DFT results

[DFT-PBE] Hf2ZrTi3NiAl2 (Pm) (remark: doubtful: it includes the strain energy of another functional's geometry): energy of mixing from Hf3Ti3NiAl2 and Zr3Ti3NiAl2 in the Amm2 structure = 3.611 meV/atom